quartz (SiO<sub>2</sub>) in No. 154, (0001) facet, d<sub>slab</sub> = 9.1 Å / PBEsol+D3(BJ) / CBM depth below vacuum: 4.5 eV [observed: SiO2 (amorphous): electron affinity = 0.9 eV (298 K)]
CdSiN2 in R3m, (11-20) surface, 9.4 Å film / WC / E<sub>vac</sub> − E<sub>VBM</sub>: 4.9 eV
MoSi<sub>3</sub>C<sub>4</sub> in No. 156, neutral molybdenum monovacancy, cell size N<sub>atoms</sub> = 32 / LDA (remark: doubtful: the average over energy may be far from the value at the Fermi level itself, and can even change the other way) / D(E) averaged from about 0.4 eV below to about 0.4 eV above E<sub>F</sub>: 0.204 states/eV per atom
LiNbO3-type LiTaO<sub>3</sub> / LDA / calculated width of the largest electronic gap close to E<sub>F</sub>: 3.594 eV / calculated HOMO-LUMO energy gap ΔE<sub>HL</sub>: 3.594 eV [observed: band gap = 4.7 eV]
InS in No. 194, 2D sheet, N = 2 layers / HSE06@PBE / E<sub>vac</sub> − E<sub>VBM</sub>: 6.6 eV
CdSiBi2 in I-42d / SevenNet-0 (machine-learned potential) / volume per atom: 35 A^3/atom
CrPd<sub>3</sub>Co<sub>2</sub>O<sub>6</sub>(010) surface in No. 12, d<sub>slab</sub> = 12.8 Å / PBEsol / average nearest-neighbor distance: 1.904 Å / z<sub>max</sub> − z<sub>min</sub> of the slab's atomic positions: 11.34 Å / shortest interatomic distance d<sub>min</sub>: 1.818 Å
ThSiO<sub>4</sub>, (110) surface slab, thickness ≈ 13 Å, S substituted for the outermost O / PBEsol / calculated band gap E<sub>g</sub>: 2.1 eV
ordered InP<sub>0.5</sub>As<sub>0.5</sub>(001) surface in No. 198, d<sub>slab</sub> = 11.1 Å / r2SCAN / CBM depth below vacuum: 4.4 eV
PtNi<sub>2</sub>(100) surface in No. 71, d<sub>slab</sub> = 6.7 Å / PBE / workfunction: 4.7 eV
AuAg<sub>3</sub>, (0001) surface slab, thickness ≈ 9 Å, Pt substituted for the outermost Ag / WC (remark: doubtful) / D(E) averaged from about 0.2 eV below to about 0.2 eV above E<sub>F</sub>: 0.416 states/eV per atom
MoW<sub>2</sub>S<sub>3</sub>Te<sub>3</sub>, 2D sheet / PBE / calculated band gap E<sub>g</sub>: 1.1 eV
YAlN<sub>2</sub>(11-20) surface in No. 156, d<sub>slab</sub> = 6.9 Å / PBE / calculated direct gap E<sub>g</sub>,dir: 1.956 eV
HfZrO4 in P21, (001) surface, 10.4 Å film / PBE / calculated direct gap E<sub>g</sub>,dir: 3.367 eV
MgHg2 in I4/mmm, (100) surface, 9.5 Å film / PBE (remark: doubtful: it includes the strain energy of another functional's geometry) / surface formation energy: 0.4 J m⁻²
CSi<sub>3</sub>(11-20) surface in No. 156, d<sub>slab</sub> = 6.8 Å / PBEsol / calculated band gap E<sub>g</sub>: 0.1 eV